First-principles data

crystal  space group  theory  calculated VBM–CBM gap [eV]
trigonal SnLi2F6  P-31m  DFT-LDA  5.14
cubic TiHf3O8  Pm-3m  evGW0@r2SCAN  3.45
orthorhombic ZnHg3Te4  Amm2  HSEsol  0.21
Hf3SnC2  P63/mmc  DFT (PBEsol)  0.00